| Compound | Symmetry | Case | Functional | Remark | Result |
|---|---|---|---|---|---|
| amorphous Ga-Zn oxide (Ga:Zn = 5:1) | - | Ga atom (with a share of the trapped electrons; neighbours O at 1.92, 1.98 and 2.09 Å; nearest metal Zn at 2.47 Å; 3.84 Å from the defect) at interstitial H (charge -1; as a hydroxyl; nearest metals Ga at 2.5 Å, Zn at 2.6 Å, Ga at 2.7 Å, Zn at 2.8 Å and Ga at 3.0 Å) | LAK ΔSCF on r²SCAN geometries | not checked against measurements; a learned potential made the glass; metals trap two of the electrons; without the cell's charged background, about 0.2 eV higher per unit of positive charge | core-level Ga 2p binding-energy shift (relative to its element's mean in the defect-free film) -0.54 eV |
| SiO2(101) (α-cristobalite, single SiOH: 4.9 nm⁻²) | - | O atom (in C10H10LaO3; bonded to 2 O) of the adsorbed product of the step O-La(C5H5)2* + O3 → O-La(C5H5)(C5H5O3)* (earlier: LaCp3 binds at O-H and loses Cp as CpH), surface coverage 0.61 nm⁻² | r²SCAN ΔSCF on r²SCAN+rVV10 geometries | its lab check passed, but had no case like this; the product may have lower forms | initial-state part of the O 1s shift (relative to the substrate's own line) 2.29 eV |
| hexagonal MoC | P-6m2 | vacancy-assisted Zr migration, Mo-site substitutional–vacancy pair, vacancy also on the Mo site | r²SCAN | - | Bader charge of Zr (at the transition state) 1.87 e; magnetic moment of Zr (at the transition state) 0 μB; relaxation volume (at the transition state) 5.6 Å³; shortest Zr-C distance (at the transition state) 2.23 Å; shortest Zr-Mo distance (at the transition state) 2.84 Å |
| reaction Al(EtCp)(CH3)* → Al(CH3)* + (EtCp)* on Al-terminated NiAl(100) | - | - | harmonic transition-state theory on rev-vdW-DF2 | this method missed its lab check on barriers; an adsorbate's ring lies on the surface, and has nearly left its metal | log10 of the forward rate constant in s⁻¹ (200 °C) 9.7; log10 of the forward rate constant in s⁻¹ (300 °C) 10.4; log10 of the forward rate constant in s⁻¹ (400 °C) 10.9 |
| SiCl2F(ads) → SiClF(ads) + Cl(ads) on Si-terminated Mo5Si3(110) | - | - | r²SCAN+rVV10//rev-vdW-DF2 | not checked against measurements | reaction energy (each species adsorbed separately) -0.74 eV |
| clean Cu(111) | - | surface Cu atom (bonded to 9 Cu, and to O of the adsorbate; 0.1 Å above the adsorbate-free surface's top heavy atom; one of 2 alike) beside intact adsorbed Ti(OMe)4, surface coverage 1.14 nm⁻² | r²SCAN on r²SCAN+rVV10 geometries | - | Bader charge of Cu (ground state) 0.12 e; Bader charge of Cu (with the core hole, counting its charge) 0.63 e |
| bare monoclinic ZrO2(001) | - | etch step *ZrBr2 + HBr(g) → *ZrBr2-Br + H (on 1 O), where Br is shared with Zr (HBr splitting its H-Br bond; once the site has reacted with 2 HBr), 1.07 nm² cell | rev-vdW-DF2//r²SCAN+rVV10 | not checked against measurements; the surface is metastable, as it has a lower form | adsorption energy before reaction (negative if bound) -0.42 eV |
| CH3CNC(CH2)CH2* → CH3CNC(CH)CH2* + H* on Al/Cu-terminated θ-CuAl2(101) | - | - | r²SCAN+rVV10//rev-vdW-DF2 | not checked against measurements | reaction energy (each species adsorbed separately) 0.55 eV |